{"compound": "rhombohedral VTaC₂", "space_group": "R3̄m", "system": "(101̄0) facet, thickness t = 5.3 Å", "method": "DFT (PBE)", "WF [eV]": 4.28}